Simulation summary

HSE12+SOC predicts that a (100)-oriented surface of ScZr2In3 [Cmmm] (4.4-Å-thick slab) (remark: doubtful: it includes the strain energy of another functional's geometry) has a surface energy of 1.29 J/m^2.
HSE06 gives a (100)-oriented surface of URh2Ge2 [P4/nmm] (4.1-Å-thick slab) (remark: not the ground state) a density of electronic states g(E) within roughly 0.2 eV on either side of the Fermi level of 0.250 states/eV per atom, a spin polarisation in the vicinity of the Fermi level of 4.00 % and a largest atomic spin magnetic moment of 1.940 Bohr magnetons.
GGA-PBEsol gives YInSnBr6 [P312] a bulk elastic modulus of 15 GPa.
HSE06 gives a (110)-oriented surface of Ca2AgIn [Fm-3m] (5.3-Å-thick slab) a calculated band-gap energy of 0.00 eV.
rev-vdW-DF2 gives Al3In2GaSe6 [Cm] a volume of 26.5 Å^3/atom.
HSE06 gives a (11-20)-oriented surface of Mg4IrPdIn2 [P-6m2] (11.5-Å-thick slab) an electron work function of 4.20 eV.
GGA-PBEsol gives Fe3Al2Ge [P63/mmc] an elastic tensor component C13 of 101.5 GPa, an elastic tensor component C33 of 349.2 GPa, an elastic tensor component C44 of 47.56 GPa, a largest atomic spin magnetic moment of 1.519 Bohr magnetons, a VRH Poisson's ratio of 0.316 and a polycrystalline longitudinal elastic wave velocity vl of 6.535 km/s.
PET-OMat-S (machine-learned potential) predicts that a (110)-oriented surface of Fe5Pt4Pd [P4/mmm] (3.8-Å-thick slab) has a surface energy of 2.06 J/m^2.
DD-RSH-CAM predicts that Na2HSI [P-1] has a calculated widest gap in the density of states around EF of 5.845 eV and a calculated E_gap (HOMO-LUMO) of 5.845 eV.
r2SCAN+rVV10 predicts that Mg2RuIn [P63/mmc] has a density of electronic states g(E) within roughly 0.4 eV on either side of the Fermi level of 0.503 states/eV per atom.
r2SCAN+D3(BJ) predicts that an isolated sheet of β-CuI [P-3m1] (3-layer stack) has a conduction-band effective mass of 0.32 m_0.
HSE06 gives BaNiAuP [P4/nmm] a density of electronic states g(E) within roughly 0.2 eV on either side of the Fermi level of 0.515 states/eV per atom.
GGA-PBEsol predicts that Zn substituting for Cu in Pd7Cu [Fm-3m] (1 in 4) (remark: doubtful) has a density of electronic states g(E) within roughly 0.4 eV on either side of the Fermi level of 1.324 states/eV per atom.
DD-r2SCANH gives a Co-on-Sc substitution (CoSc) in Sc2S3 [R-3c] (on 1 of 16 sublattice sites) a calculated widest gap in the density of states around EF of 2.041 eV and a calculated E_gap (HOMO-LUMO) of 2.041 eV. In experiments on undoped Sc2S3 (Fddd), the band gap is 2.8 eV.
r2SCAN+rVV10 gives a Co-on-Rh substitution (CoRh) in Ir2Rh [Immm] (on 1 of 9 sublattice sites) (remark: doubtful) a net spin magnetic moment per cell of 2.392 Bohr magnetons.
GGA-PBEsol gives a Te-on-Mo substitution (TeMo) (site 1 of 2) in beta-MgMoO4 (on 1 of 4 sublattice sites) an optical absorption threshold at 10 per micron of 3.933 eV, a reflectance at 589 nm of 13.76 %, an index of refraction at 589 nm of 2.179, an imaginary refractive index (589 nm) of 0.000, an index of refraction at 193 nm of 2.189 and an imaginary refractive index (193 nm) of 0.809.
GAM gives MgHfCd2 [P4/mmm] a density of electronic states g(E) within roughly 0.4 eV on either side of the Fermi level of 0.489 states/eV per atom.
HISS gives a (11-20)-oriented surface of C40 TiSi2 [P6222] (8.6-Å-thick slab) a calculated band-gap energy of 0.00 eV. When bulk TiSi2 (ε) is measured, the band gap is 0 eV (metallic, no gap).
TASK gives a Sn-on-Sb substitution (SnSb) in Ca3SbBr3 [Pm-3m] (on 1 of 4 sublattice sites) a net spin magnetic moment per cell of 1 Bohr magnetons and a largest atomic spin magnetic moment of 0.340 Bohr magnetons.
HSE06 predicts that In3Ga9Al12Ge2As22 [P1] (two dopants in close proximity) has a calculated E_gap (HOMO-LUMO) of 0.839 eV.
HSE06 predicts that Mo2C [R-3m] has a calculated band-gap energy of 0.00 eV. When MoC0.5 (alloy, β, hexagonal, P63/mmc) is measured, the band gap is 0 eV (a metal, no gap).
r²SCAN predicts that Sc2Al3Ge2 [C2/m] has a density of electronic states g(E) within roughly 0.2 eV on either side of the Fermi level of 0.306 states/eV per atom.
HSE06 predicts that a neutral Mg-on-In antisite in Mg5In [Cmmm] (36-atom cell, In-rich) (remark: doubtful: it includes the strain energy of another functional's geometry) has an E_form of 0.60 eV.
PBEsol+SOC gives a neutral Fr vacancy in FrRbSb3 [Fmmm] (30-atom cell, from the pure elements) (remark: doubtful: it includes the strain energy of another functional's geometry) an E_form of 1.70 eV.